Simulation summary

rev-vdW-DF2 on r2SCAN+rVV10 geometries predicts that one nickel atom on an unsupported, defect-free monolayer of GaS (remark: the same calculation in r2SCAN+rVV10 missed its lab check) has a binding energy at the global-minimum site with respect to the free atom, positive if bound of 3.92 eV and a transition-state energy for penetration relative to the free atom of -2.32 eV.
rev-vdW-DF2 on r2SCAN+rVV10 geometries predicts that one W atom on free-standing pristine monolayer 1T-TiS2 (remark: the same calculation in r2SCAN+rVV10 missed its lab check; a lower state that displaces an atom of the sheet isn't counted) has a binding energy at the global-minimum site with respect to the free atom, positive if bound of 6.13 eV.
RPBE on r2SCAN+rVV10 geometries predicts that single K atom on freestanding 1H-MoSe₂ monolayer with an Se divacancy formed by removing the top and bottom Se atoms of one column (remark: the same calculation in r2SCAN+rVV10 missed its lab check) has a binding energy at the global-minimum site with respect to the free atom, positive if bound of 1.92 eV and an energy at the most stable site relative to an adatom on the pristine sheet of -1.06 eV.
rev-vdW-DF2 on r2SCAN+rVV10 geometries predicts that an isolated Na atom on suspended single-layer h-BN containing a hexavacancy (one hexagonal ring removed) (remark: the same calculation in r2SCAN+rVV10 missed its lab check) has a binding energy at the global-minimum site with respect to the free atom, positive if bound of 2.99 eV and an energy at the most stable site relative to an adatom on the pristine sheet of -2.83 eV.
r2SCAN+rVV10 predicts that single V atom on a freestanding h-BN monolayer with a tetravacancy made by removing one boron atom and its three nearest neighbours (remark: this method missed its lab check) has a binding energy at the global-minimum site with respect to the free atom, positive if bound of 2.69 eV, an energy at the most stable site relative to bulk V of 2.22 eV and an energy at the most stable site relative to an adatom on the pristine sheet of -2.02 eV.
r2SCAN+rVV10 gives one W atom on suspended single-layer 1T-PtS₂ with a closest-spaced pair of V_S, one per face (remark: this method missed its lab check; the empty opening is metastable; a lower state that displaces an atom of the sheet isn't counted) a binding energy at the global-minimum site with respect to the free atom, positive if bound of 6.47 eV and an energy at the most stable site relative to bulk W of 1.89 eV.
PBEsol on rescaled r2SCAN geometries predicts that the Al_Mo-O_i pair in Mo in Im3̄m (cell with 108 lattice sites, defect–defect distance 2.57 Å, 2 bridging host atoms, O 5-fold coordinated to Mo) (remark: not checked against measurements; the interaction reaches far, so further shells and periodic images may matter) has a binding energy of the complex (positive if association is favoured) of 0.274 eV.
HSE06+rVV10 on r2SCAN+rVV10 geometries predicts that individual Nb atom on a free-standing 1H-WS₂ membrane with a defect cut from its upper face by removing one W and three S atoms bonded to it (remark: the same calculation in r2SCAN+rVV10 missed its lab check) has a binding energy at the global-minimum site with respect to the free atom, positive if bound of 9.05 eV, a transition-state energy for penetration relative to the free atom of -8.25 eV, an energy at the most stable site relative to an adatom on the pristine sheet of -6.94 eV and an energy at the top of the pass-through path measured from the adatom state on the pristine monolayer of -6.15 eV.
r2SCAN gives the Mo_Cu-N_i pair in Cu in Fm3̄m (cell with 108 lattice sites, defect–defect distance 1.84 Å, 4 bridging host atoms, N 5-fold coordinated to Cu) (remark: not checked against measurements) a binding energy of the complex (positive if association is favoured) of 1.361 eV.
HSE06+rVV10 on r2SCAN+rVV10 geometries predicts that Mg adatom on a free-standing 1T-SnS₂ monolayer containing a single top-layer S vacancy (remark: the same calculation in r2SCAN+rVV10 missed its lab check; a lower state that displaces an atom of the sheet isn't counted) has a binding energy at the global-minimum site with respect to the free atom, positive if bound of 3.78 eV and an energy at the most stable site relative to an adatom on the pristine sheet of -1.62 eV.
r2SCAN+rVV10 gives one Rh atom on a substrate-free 1H-MoS₂ single layer with an isolated S vacancy in the upper atomic plane of S (remark: this method missed its lab check) a binding energy at the global-minimum site with respect to the free atom, positive if bound of 4.72 eV, a transition-state energy for penetration relative to the free atom of 0.23 eV, an energy at the most stable site relative to bulk Rh of 1.06 eV, a transition-state energy for passing through the sheet, relative to bulk Rh of 6.01 eV, an energy at the most stable site relative to an adatom on the pristine sheet of -1.74 eV and an energy at the top of the pass-through path measured from the adatom state on the pristine monolayer of 3.21 eV.
r2SCAN+rVV10 gives one Zr atom on a freestanding ML h-BN membrane with a single B-site vacancy (V_B) (remark: this method missed its lab check) a binding energy at the global-minimum site with respect to the free atom, positive if bound of 11.89 eV, a transition-state energy for penetration relative to the free atom of -9.74 eV, an energy at the most stable site relative to bulk Zr of -5.94 eV, a transition-state energy for passing through the sheet, relative to bulk Zr of -3.78 eV, an energy at the most stable site relative to an adatom on the pristine sheet of -10.88 eV and an energy at the top of the pass-through path measured from the adatom state on the pristine monolayer of -8.73 eV.
rev-vdW-DF2 on r2SCAN+rVV10 geometries gives one Cr atom on free-standing intact monolayer h-BN under 4% biaxial tension (remark: the same calculation in r2SCAN+rVV10 missed its lab check) a binding energy at the global-minimum site with respect to the free atom, positive if bound of 0.29 eV and a transition-state energy for penetration relative to the free atom of 4.19 eV.
HSE06+rVV10 on r2SCAN+rVV10 geometries predicts that an isolated Ga atom on suspended single-layer h-BN containing a hexavacancy (one hexagonal ring removed) (remark: the same calculation in r2SCAN+rVV10 missed its lab check) has a binding energy at the global-minimum site with respect to the free atom, positive if bound of 4.49 eV and an energy at the most stable site relative to an adatom on the pristine sheet of -4.18 eV.
HSE06+rVV10 on r2SCAN+rVV10 geometries predicts that single W adatom on a free-standing pristine 1H-WSe₂ monolayer (remark: the same calculation in r2SCAN+rVV10 missed its lab check; a lower state that displaces an atom of the sheet isn't counted) has a binding energy at the global-minimum site with respect to the free atom, positive if bound of 3.17 eV.
r2SCAN+rVV10 predicts that Pt adatom on a free-standing 1T-TiS₂ monolayer containing a single top-layer S vacancy (remark: this method missed its lab check) has a binding energy at the global-minimum site with respect to the free atom, positive if bound of 5.44 eV, a transition-state energy for penetration relative to the free atom of -3.45 eV, an energy at the most stable site relative to bulk Pt of 0.67 eV, a transition-state energy for passing through the sheet, relative to bulk Pt of 2.66 eV, an energy at the most stable site relative to an adatom on the pristine sheet of -0.75 eV and an energy at the top of the pass-through path measured from the adatom state on the pristine monolayer of 1.24 eV.
r2SCAN+rVV10 predicts that Co adatom on a free-standing 1T-SnS₂ monolayer containing a single top-layer S vacancy (remark: this method missed its lab check) has a binding energy at the global-minimum site with respect to the free atom, positive if bound of 4.88 eV, a transition-state energy for penetration relative to the free atom of -2.59 eV, an energy at the most stable site relative to bulk Co of 0.02 eV, a transition-state energy for passing through the sheet, relative to bulk Co of 2.30 eV, an energy at the most stable site relative to an adatom on the pristine sheet of -0.90 eV and an energy at the top of the pass-through path measured from the adatom state on the pristine monolayer of 1.38 eV.
HSE06+rVV10 on r2SCAN+rVV10 geometries gives one tin atom on free-standing monolayer 1H-WSe₂ with oxygen in place of one selenium of the upper face (remark: the same calculation in r2SCAN+rVV10 missed its lab check) a binding energy at the global-minimum site with respect to the free atom, positive if bound of 1.16 eV, a transition-state energy for penetration relative to the free atom of 3.44 eV, an energy at the most stable site relative to an adatom on the pristine sheet of -0.18 eV and an energy at the top of the pass-through path measured from the adatom state on the pristine monolayer of 4.42 eV.
r2SCAN+rVV10 predicts that one Co atom on free-standing monolayer 1T-TiS2 with two S vacancies, one in each face and as close as they can be (remark: this method missed its lab check; includes a lasting relaxation of the sheet; the empty opening is metastable) has a binding energy at the global-minimum site with respect to the free atom, positive if bound of 4.30 eV, a transition-state energy for penetration relative to the free atom of -2.96 eV, an energy at the most stable site relative to bulk Co of 0.60 eV, a transition-state energy for passing through the sheet, relative to bulk Co of 1.93 eV, an energy at the most stable site relative to an adatom on the pristine sheet of -0.08 eV and an energy at the top of the pass-through path measured from the adatom state on the pristine monolayer of 1.26 eV.
rev-vdW-DF2 on r2SCAN+rVV10 geometries gives one In atom on a substrate-free 1H-MoTe₂ single layer with an isolated Te vacancy in the upper atomic plane of Te (remark: the same calculation in r2SCAN+rVV10 missed its lab check) a binding energy at the global-minimum site with respect to the free atom, positive if bound of 2.36 eV, a transition-state energy for penetration relative to the free atom of 1.13 eV, an energy at the most stable site relative to an adatom on the pristine sheet of -1.21 eV and an energy at the top of the pass-through path measured from the adatom state on the pristine monolayer of 2.28 eV.
HSE06+rVV10 on r2SCAN+rVV10 geometries gives one Pb atom on free-standing graphene with a Stone-Wales defect (remark: the same calculation in r2SCAN+rVV10 missed its lab check) a binding energy at the global-minimum site with respect to the free atom, positive if bound of 1.14 eV, a transition-state energy for penetration relative to the free atom of 7.42 eV, an energy at the most stable site relative to an adatom on the pristine sheet of -0.68 eV and an energy at the top of the pass-through path measured from the adatom state on the pristine monolayer of 7.88 eV.
rev-vdW-DF2 on r2SCAN+rVV10 geometries gives one indium atom on an unsupported, defect-free monolayer of GaSe (remark: the same calculation in r2SCAN+rVV10 missed its lab check) a binding energy at the global-minimum site with respect to the free atom, positive if bound of 0.94 eV and a transition-state energy for penetration relative to the free atom of 1.43 eV.
RPBE on rescaled r2SCAN geometries gives the In-Rh pair (In on Ag's site and Rh on Ag's site) in Ag in Fm-3m (108-site supercell, 2.74 Å apart, on lattice sites 2.90 Å apart, sharing 4 host neighbours) (remark: the same calculation in r2SCAN missed its lab check on indium's pairs in Cu and Ag) a binding energy of the complex (positive if association is favoured) of 0.175 eV.
r2SCAN+rVV10 predicts that one iron atom on an unsupported, defect-free monolayer of GaS (remark: this method missed its lab check) has a binding energy at the global-minimum site with respect to the free atom, positive if bound of 2.74 eV, a transition-state energy for penetration relative to the free atom of -0.69 eV, an energy at the most stable site relative to bulk Fe of 2.14 eV and a transition-state energy for passing through the sheet, relative to bulk Fe of 4.19 eV.